r²SCAN ΔSCF predicts that the complex formed by the nitrogen vacancy and gallium-site boron in wurtzite gallium(III) nitride [P63mc] (charge +3, atom: B with 3 N at 1.52 to 1.53 Å, part of the defect) (remark: such values missed their lab check, which had only other elements) has a B 1s core-level binding energy shift relative to substitutional B on the Ga site in charge state 0 of 0.92 eV, an initial-state contribution to the B 1s core-level shift relative to substitutional B on the Ga site in charge state 0 of 0.88 eV and a final-state contribution to the B 1s core-level shift relative to B on the Ga site in charge state 0 of 0.04 eV.
HSE06 hybrid DFT predicts that a Ge atom (bonded to 3 O at 1.75 to 1.78 Å and 1 Ge at 2.44 Å; 0.9 Å into the amorphous GeO2 from the interface) in a stack of GeO2/Ge(110) (remark: one small model of the interface) has a net charge on Ge from ground-state IAO population analysis of 1.27 e.
rev-vdW-DF2 predicts that the band of the Si-H stretch of SiH3 bonded to Ge (one mode per cell) at the reacting site before the step SiH3* → SiH* + H2(g) (at two bonded surface atoms (Ge-SiH3 and Ge-H)) on otherwise H-terminated Ge(110) (simulation cell of 1.4 nm²) has a band position (harmonic approximation) of 2173 cm^-1.
r²SCAN+rVV10 gives a single Co atom adsorbed on Si(111) with a monolayer of Cl (one atop each top-layer Si atom) (remark: the adatom is metastable, as it's lower once it enters or rearranges the surface; it lies within the top layers, so is no ordinary adatom; may depend on the cell and k-mesh) a d_min(adatom–Si) at the lowest-energy adsorption site of 2.27 Å, a Δz from the clean surface's topmost atom, at the most stable binding site of -2.73 Å, a net atomic charge from Bader analysis at the most stable site of -0.27 e and an abs(ms) of the adatom from Hirshfeld partitioning, lowest-energy adsorption site of 0.58 Bohr magnetons.